mBEEF gives V$_\text{Si}^{0}$ in tetragonal YNiCuSi$_2$ in I$\bar{4}$m2 (relative to the pure elements, supercell of 25 atoms) (remark: doubtful: it includes the strain energy of another functional's geometry) a formation energy of 2.67 eV. DFT-HSE06 gives V$_\text{Ga}^{0}$ (5-fold site) in tetragonal La$_2$Pt$_4$NiGa$_3$ in P$\bar{4}$m2 (relative to the pure elements, supercell of 30 atoms) (remark: doubtful: it includes the strain energy of another functional's geometry) a formation energy of 2.27 eV.